Simulation summary

crystal & symmetry & case & lab value & method & remark & result \\
\hline
Cs$_2$CaZn$_2$Se$_3$S & Cm, No. 8 & - & - & PET-OMAD-S+D3(BJ) (machine-learned potential) & - & polycrystalline shear modulus in the Voigt-Reuss-Hill approximation 21.33 GPa; Hill Young's modulus E$_H$ 52.77 GPa; frequency of the highest optical mode at Γ in the computed cell 264.4 1/cm; alloy formation enthalpy from the C2/m parent compounds Cs$_2$CaZn$_2$S$_4$ and Cs$_2$CaZn$_2$Se$_4$ 6.958 meV atom⁻¹; Poisson's ratio (Voigt–Reuss–Hill average) 0.237; polycrystalline longitudinal elastic wave velocity v$_l$ 3.527 km s⁻¹ \\
X1-lanthanum oxyorthosilicate & - & $\mathrm{Bi_{Si}}$ defect, sublattice concentration 1/4 & La2SiO5 (P21/c): optical gap = 4.94 eV (undoped, indirect Tauc plot, diffuse reflectance) & AM05 & - & calculated largest spacing between adjacent energy levels near the Fermi level 2.921 eV; calculated electronic gap between occupied and empty levels 0.426 eV \\
In$_6$TeS$_3$Se$_2$ & Cm, No. 8 & atomically thin sheet, 1 layer thick & - & r²SCAN+D3(BJ) & doubtful & ionization energy 6.13 eV \\
SbPS$_3$ & Pmn2$_1$, No. 31 & - & - & r²SCAN+D3(BJ) & - & enthalpy of formation -0.19 eV atom⁻¹ \\
ordered In$_{0.5}$Al$_{0.5}$P & Aem2, No. 39 & $\mathrm{Pb_{In}}$ defect (site 1 of 2), sublattice concentration 1/8 & - & DFT-r2SCAN & - & cell length a 8.108 angstrom; cell parameter along the b axis 8.053 angstrom; lattice parameter c 11.38 angstrom; mean dopant-site bond length (CN = 4) 2.694 angstrom; ΔV$_{atom}$/V$_{atom}$ 1.233 % \\
LiScZrCoCu2Al3 & Pm & - & - & DFT-r2SCAN & - & density of states N(E) averaged over approximately E$_F$ ± 0.4 eV 0.661 states/eV per atom \\
Ta$_3$MoC$_4$ & Pm$\bar{3}$m, No. 221 & - & - & PET-MAD-S 1.6 (machine-learned potential) & - & bulk elastic modulus 272 GPa \\
B-vanadium pentoxide & - & $\mathrm{Ir_{V}}$ defect, sublattice concentration 1/8 & undoped V2O5 (Pmmn): band gap = 2.4 eV & DFT-HSE06 & - & calculated largest spacing between adjacent energy levels near the Fermi level 1.513 eV; calculated electronic gap between occupied and empty levels 1.513 eV; net spin magnetic moment per cell 2 μ_B; maximum local spin moment 0.835 μ_B \\
Rb2AcOsO6 & Fm-3m & (110) surface, 9.2 Å film & - & DFT-r2SCAN & - & surface energy per unit area 0.84 J/m^2 \\
ZrPtGe & Pnma & (001) surface, 3.8 Å film & - & r²SCAN+SOC & - & density of states N(E) averaged over approximately E$_F$ ± 0.2 eV 0.857 states/eV per atom \\
MnS6F2 & C2/m & - & - & r²SCAN+D3(BJ) & not the ground state & maximum local spin moment 4.397 μ_B \\
Sc$_3$ZrCo$_8$ & R3m, No. 160 & neutral $\mathrm{Va_{Co}}$ defect (site 2 of 4), 36-atom supercell & - & DFT-r2SCAN & - & average displacement of first-nearest-neighbor atoms away from the defect site 0.016 angstrom; maximum host-atom displacement 0.059 angstrom \\
Rh4Ag5 & I4/mmm & - & - & DFT-PBEsol & - & optical reflectivity at a wavelength of 589 nm 68.80 %; refractive index n (λ = 589 nm) 2.633; k (193 nm) 1.529 \\
ordered In$_{0.25}$Al$_{0.75}$As & Pmm2, No. 25 & - & - & DFT-r2SCAN & - & cell length a 4.083 angstrom; cell parameter along the b axis 8.176 angstrom; lattice parameter c 5.783 angstrom \\
Ti$_3$MoCo$_2$Si$_2$Ge & Pm, No. 6 & - & - & r²SCAN+rVV10 & doubtful: the cell and its end members may not have kept one structure & alloy formation enthalpy from the Amm2 parent compounds Ti$_3$MoCo$_2$Si$_3$ and Ti$_3$MoCo$_2$Ge$_3$ -18.70 meV atom⁻¹ \\
Sc$_3$SeS$_2$(0 0 1) slab & Immm, No. 71 & 22.2 Å thick layer & - & MS-B86bl & doubtful: it includes the strain energy of another functional's geometry & surface energy per unit area 1.09 J/m^2 \\